Simulation summary

## Mg3Ir2RuIn3 (P-62m, no. 189)
r2SCAN+SOC results
formation energy: -0.13 eV per atom

## HfPbO4 (I-4m2)
SevenNet-0 (machine-learned potential) results
formation energy: -2.17 eV per atom

## Pb3S2Se (Cmcm, no. 63)
r2SCAN+rVV10 results
formation energy: -0.70 eV per atom

## BaPb2S3 (Immm, no. 71)
r2SCAN results
formation energy: -1.27 eV per atom

## Mg2HfTiAg8 (Immm, no. 71)
LDA results
remark: doubtful: it includes the strain energy of another functional's geometry
formation energy: -0.12 eV per atom

## Sr3Ga2SnSi (Imm2, no. 44)
LDA results
remark: doubtful: it includes the strain energy of another functional's geometry
formation energy: -0.58 eV per atom

## RhCo3Al4 (P4/mmm, no. 123)
LDA results
formation energy: -0.76 eV per atom

## Mg3PI3 (Pm, no. 6)
r2SCAN results
formation energy: -1.10 eV per atom

## TiGeSi (P4/mmm, no. 123)
vdW-DF2 results
formation energy: 0.06 eV per atom

## Zr3C2 (R-3m)
PBEsol results
formation energy: -0.80 eV per atom

## Cs4Cu3Ag (Pmm2, no. 25)
r2SCAN+SOC results
remark: doubtful: it includes the strain energy of another functional's geometry
formation energy: 0.28 eV per atom

## ZnHg7SSe7 (P3m1, no. 156)
PET-MAD-S 1.6+D3(BJ) (machine-learned potential) results
formation energy: -0.31 eV per atom

## AgZr6Al (P4/mmm, no. 123)
HSE06 results
formation energy: -0.10 eV per atom

## SrSnSSe (P4/mmm)
vdW-DF results
formation energy: -1.49 eV per atom

## Al4N3P (P3m1, no. 156)
MS1 results
formation energy: -1.05 eV per atom

## BaSrHgSb2 (Cmc21, no. 36)
rev-vdW-DF2 results
remark: doubtful: it includes the strain energy of another functional's geometry
formation energy: -0.87 eV per atom